First-principles data

Calculations on orthorhombic NiPt2Ta in Pmmn with MACE-MPA-0 (machine-learned potential) yield a min. optical phonon freq. at Γ (imag. as negative) of 77.76 cm⁻¹.
Calculations on trigonal Zr3SnSe6Te2 in P3m1 (under 4.5 GPa pressure) with vdW-DF-cx yield a near-Fermi-level density of states (DOS, window half-width ≈ 0.4 eV) of 0.256 states/eV per atom.
With TASK, we obtain for tetragonal Al3Cr4 in I4/mmm ((001) in-plane biaxial strain of -0.8%) (remark: doubtful) a total magnetic moment per atom of 0.14 μB per atom.
Calculations on tetragonal AlHg2LiSe4 in I-42m with PBEsol yield a volume per atom of 25.8 A^3/atom.
Calculations on YTi2Al4 in I4/mmm with SOGGA yield a formation energy per atom of -0.43 eV/atom.
Calculations on Zn2SnSiO6 in R3 with OFR2 yield a volume per atom of 9.9 A^3/atom.
Calculations on rhombohedral BiAgS2 in R-3m with PBEsol yield a unit-cell edge length a of 3.989 Å, a lattice parameter c of 18.48 Å, a volumetric mass density of 7.453 g/cm3 and an average distance from each atom to its closest neighbor of 2.744 Å. Measurements on it find a = 4.07, c = 19.06 Å (β, matildite). Measurements on BiAgS2 (matildite, P-3m1) find a density of 6.9 g/cm³.
With MACE-MPA-0 (machine-learned potential), we obtain for tetragonal ZnIr3V2 in P4/mmm a volume per atom of 14.0 A^3/atom.
Calculations on FeB4 in Pnnm (+1% uniaxial strain along [010]) with OFR2 yield a near-Fermi-level density of states (DOS, window half-width ≈ 0.2 eV) of 0.368 states/eV per atom, an E_strain of 1.442 meV atom⁻¹ and a σ (uniaxial, tension positive) of 6.750 GPa.
Calculations on monoclinic VNbSe4 in Pm (lattice fixed to that of NbMoSe4) with rVV10 yield a total magnetic moment per atom of 0.29 μB per atom.
With AM05, we obtain for B2 IrTi (under 8 GPa pressure) a near-Fermi-level density of states (DOS, window half-width ≈ 0.2 eV) of 1.659 states/eV per atom.
With PBEsol+DMFT, we obtain for tetragonal In4Fe5Mn in P4/mmm a largest long-lived d-shell local moment in the paramagnetic state of 2.570 μB and a maximum equal-time d-shell moment of 3.006 μB.